monoclinic gallium(III) oxide, rhenium incorporated on the gallium sublattice (ReGa), Ga site in a shell of 6 O, mean radius 2.00 Å, charge states +2 and +1 with net moments of 2 μB and 3 μB respectively by HSE06 hybrid DFT (remark: the carrier changes its orbital on the way; the host also self-traps holes; from an extrapolated curve; such barriers missed their lab check, and real ones can be far lower) => classical capture barrier from the configuration-coordinate curves (hole capture at charge +1) 0.17 eV